Simulation summary

- α-AlF3(01-12), five-coordinated site, ligand transfer F* + SiCl(CH3)3 → Cl* + SiF(CH3)3, which hands Cl to a top Al atom (originally bonded to 5 F), 1.92 nm² surface cell: r2SCAN+rVV10 Cl-Al separation at the saddle point (bond formed in the reaction) 2.27 Å, Si-F separation at the saddle point (bond formed in the reaction) 2.01 Å, interatomic Si-Cl distance in the activated complex (bond cleaved by the reaction) 2.58 Å, minimum possible magnitude of the TS imaginary frequency 109 cm⁻¹